formula; space group; case; functional; remark; mean electron mass [electron masses]
LaTaN2O; Fmmm; +1.5% biaxial strain in the (001) plane; HSE06; doubtful; 0.36